First-principles data

Experiment gives SrO (NaCl type, Fm-3m) a formation enthalpy of -592 kJ/mol (298 K). When CsCl-type SrO is calculated with r²SCAN, the formation enthalpy is -2.60 eV per atom. We ran GGA-PBEsol on low-pressure Mg3BN3 and found that its formation enthalpy is -0.90 eV per atom. When Rb2AlH5 (space group P4/mmm) is calculated with r²SCAN, the formation enthalpy is -0.31 eV per atom. We ran r²SCAN on RuNbO4 (space group C2/m) and found that its formation enthalpy is -2.05 eV per atom. We ran r2SCAN+rVV10 on Fe5Ge2 (space group C2/m, #12) and found that its formation enthalpy is -0.03 eV per atom. We ran r²SCAN on Mn2Sn (space group P63/mmc) and found that its formation enthalpy is -0.01 eV per atom. We ran r²SCAN on Mo2Nb6Hf (space group C2/m, #12) and found that its formation enthalpy is -0.05 eV per atom. When K3Ca2SbO6 (space group C2/m) is calculated with r²SCAN, the formation enthalpy is -2.26 eV per atom. We ran r2SCANh on FeCdLiF6 (space group P-31c, #163) and found that its formation enthalpy is -2.79 eV per atom. When NiGd2BaO5 (space group Immm, #71) is calculated with r2SCAN+U, the formation enthalpy is -3.06 eV per atom. When CaAuBi (space group F-43m) is calculated with r²SCAN, the formation enthalpy is -0.81 eV per atom. As measured, Cr5O12 (Pbcn) has a formation enthalpy of -2888.9 kJ/mol, or -1.7613 eV/atom (298 K). We ran r2SCAN+U on Cr5O12 (space group Pbcn, #60) and found that its formation enthalpy is -1.82 eV per atom. We ran r²SCAN on TiFePt2 (space group I4/mmm) and found that its formation enthalpy is -0.78 eV per atom. We ran r2SCAN+rVV10 on CsNa3P4O12·4H2O (space group Imm2, #44) and found that its formation enthalpy is -1.93 eV per atom. We ran r2SCAN+U+rVV10 on K2Zn(SO4)2·6H2O (space group P21/c) and found that its formation enthalpy is -1.45 eV per atom. When double perovskite OsLa2NaO6 is calculated with r²SCAN, the formation enthalpy is -2.67 eV per atom. We ran r²SCAN on NbGa3Ba3Si2O14 (space group P321, #150) and found that its formation enthalpy is -2.88 eV per atom. When Y4TlS3 (space group P63/mmc, #194) is calculated with r²SCAN, the formation enthalpy is -1.82 eV per atom. When GaHg2LiS4 (space group I-4, #82) is calculated with r2SCAN+rVV10, the formation enthalpy is -0.69 eV per atom. We ran r2SCAN+rVV10 on Sn3CaTe4 (space group P4/mmm, #123) and found that its formation enthalpy is -0.68 eV per atom. We ran r²SCAN on SrMg(CO3)2 (space group R-3) and found that its formation enthalpy is -2.33 eV per atom. When SnIn2Se (space group I-42d, #122) is calculated with HSE06, the formation enthalpy is -0.27 eV per atom. When delafossite CuGaO2 (space group R-3m) is calculated with r2SCAN+rVV10, the formation enthalpy is -1.55 eV per atom. We ran r2SCAN+rVV10 on BiKP2S6 (space group P21, #4) and found that its formation enthalpy is -0.64 eV per atom.